{"formula": "monoclinic P21/c Hf0.5Zr0.5O2 co-doped with Lu (12.5%) and Ta (12.5%) on the cation sublattice", "case": "zero stress, one Hf12Zr12Lu4Ta4O64 special quasirandom structure (SQS)", "xc": "r2SCAN+rVV10", "density [g/cm³]": 8.526, "effective polar phonon frequency [cm-1]": 340}